We ran DFT-HSE06 on NbAuAl2 (P4/mmm) (-1% biaxial strain in the (100) plane) (remark: without LO-TO splitting) and found that its highest phonon wavenumber at q = 0 (without LO–TO splitting) is 336 cm-1.
We ran DFT-PBEsol on TaSi (Pnma) (+1% uniaxial strain along [001]) (remark: without LO-TO splitting) and found that its highest phonon wavenumber at q = 0 (without LO–TO splitting) is 443 cm-1.
When Hg₄CdSe₃Te₂ (Imm2) is calculated with DFT-r2SCAN (remark: without LO-TO splitting), the highest phonon wavenumber at q = 0 (without LO–TO splitting) is 166 cm-1.
We ran r2SCAN+D3(BJ)-ATM on thortveitite (scandium disilicate) (C2/m) (+3% (100) biaxial strain, out-of-plane dimension fixed) (remark: without LO-TO splitting) and found that its highest phonon wavenumber at q = 0 (without LO–TO splitting) is 1128 cm-1.
When MoHfS₃Te (P3m1) (P = 1 GPa) is calculated with r2SCAN+D3(BJ) (remark: without LO-TO splitting), the highest phonon wavenumber at q = 0 (without LO–TO splitting) is 439 cm-1.
When iron cobalt antimonide (FeCo₂Sb) (I4/mmm) (-1.5% equibiaxial strain in (001)) is calculated with CHGNet 0.3.0 (machine-learned potential) (remark: without LO-TO splitting), the highest phonon wavenumber at q = 0 (without LO–TO splitting) is 161 cm-1.
When Sc₂ZrIn intermetallic (P4/mmm) is calculated with DFT-HSE06 (remark: without LO-TO splitting), the highest phonon wavenumber at q = 0 (without LO–TO splitting) is 212 cm-1.
When chalcopyrite MgSiSb₂ is calculated with DFT-r2SCAN (remark: without LO-TO splitting), the highest phonon wavenumber at q = 0 (without LO–TO splitting) is 339 cm-1.